DFT results

r2SCAN+rVV10 predicts that the (001) surface of As2Se2S in C2/m (ending in As over Se) has an outer atoms move out from slab middle (As) of -0.09 Å.
r2SCAN with HSE06 band edges predicts that an O monovacancy (VO) in rhombohedral ScInO₃ in R3̄, rhombohedral (remark: further charges may be stable) has an emission width at 300 K (hole capture at charge +1) of 0.61 eV.
r2SCAN+rVV10 with HSE06 band edges gives a Nb atom occupying a Zr lattice site (NbZr) in monoclinic Cs₂Ac₂ZrSe₆ in C2/m, monoclinic (in the growth that favours it most) a formation energy with Fermi level in mid gap of 1.13 eV.
r2SCAN with HSE06 band edges gives Mg at an interstitial site (Mgᵢ) in rutile titania in P4₂/mnm, tetragonal (remark: further charges may be stable) a unpaired electrons (charge +2) of 0.00 and a unpaired electrons (charge +1) of 1.